First-principles data

LDA run on Ni₅Cu [P4/mmm], (101) facet, d_slab = 9.6 Å finished: average DOS within approximately ±0.2 eV of the Fermi level = 1.641 states/eV per atom, DOS spin polarization near EF = -76.74 %, largest local magnetic moment (spin contribution) = 0.692 μ_B
PBEsol run on Sc₄AuZnGa₂ [R3̄m], neutral vacant Ga site, calculated in a cell of 32 atoms finished: average DOS within approximately ±0.4 eV of the Fermi level = 0.804 states/eV per atom
r²SCAN run on Pd₂AuCu₃ [P4/mmm], (110) facet, d_slab = 8.6 Å finished: average nearest-neighbour interatomic distance = 2.566 Å, geometric slab thickness excluding atomic radii = 6.527 Å, separation of the closest pair of atoms = 2.525 Å
r2SCAN+D3(BJ)-ATM run on copper germanium selenide [Cmc2₁], (110) facet, d_slab = 11.7 Å finished: conduction band minimum below the vacuum level = 4.33 eV
r²SCAN run on AcLaS₄, (010)-oriented film, film thickness ~8 Å, plane indexed on the ordered lattice, Y replacing the outermost Ac atoms finished: ionisation energy = 4.78 eV
PBEsol run on alpha-copper indium diselenide, Pt on the Cu site, 1-in-8 replacement (remark: doubtful: it includes the strain energy of another functional's geometry) finished: substitutional energy = 1.45 eV
HSE06 run on IrB [P4/nmm], (100) surface, 17.1 Å film finished: average DOS within approximately ±0.2 eV of the Fermi level = 0.272 states/eV per atom
HSE06 run on Sn₂Si₅C [I4̄] (remark: doubtful) finished: mh* (harmonic average over directions) = 0.312 m_e